Formula	System	Method	Remark	Thermodynamic charge-state transition energy (-1/-2) from the top of the silicon valence band [eV]
a regular Si-Si bond with added 2 Cl near the interface of nitrided SiO2 on Si(001)	1.2 Å into the Si from interface 1	HISS	one site in one model; a metastable level in HSE06; the passivant doesn't stay bonded at the defect; the same calculation in HSE06 missed its lab check	0.80